Calculated properties

formula & system & functional & result \\
\hline
gaseous W(OH)3⁻ & triplet, anion of: trihydroxotungsten & ωB97X-D3(BJ) & W-O distance (center to ligand) 1.942 Å; O-W-O angle 120 degrees \\
gaseous WOCl4(PMe3) & - & PBE0-D3(BJ) & W-O distance (centre to ligand) 1.688 Å; shortest W-Cl distance (centre to ligand) 2.271 Å; longest W-Cl distance (centre to ligand) 2.455 Å; W-P distance (centre to ligand) 2.594 Å; intrinsic atomic orbital charge on the central W 1.43 e; Bader charge on the central W 2.60 e \\
first intermediate in the aqueous cleavage of the W-O bond of WO2(OH)-OWO2OH (a cluster model of WO3) by two HF & 3 further explicit waters, etchant at 1 mol/L, its parts already together, a path on which the metal first binds the new group; at this point: with the bond whole and a new group other than water on the metal & B3LYP-D4/C-PCM & W-O distance (bond to the leaving group) 1.955 Å; W-F distance (new bond) 1.922 Å; angle between the new bond and the bond to the leaving group 153 degrees \\
gas-phase conversion of WF$_6$ to W(CH$_3$O)F$_5$ via protonolysis by CH$_3$OH with release of HF & - & ωB97X-D3(BJ) & W-O distance (new bond in the first product) 1.81 Å; W-O Mayer bond order (new bond in the first product) 1.31; Hirshfeld charge on the W in the first product 0.94 e; H-F distance (new bond in the second product) 0.93 Å; H-F Mayer bond order (new bond in the second product) 0.97 \\
gaseous WO(NMe2) & name: (dimethylamido)oxotungsten & ωB97X-D3(BJ) & W-O distance 1.701 Å; W-N distance 1.949 Å; N-W-O angle 134 degrees \\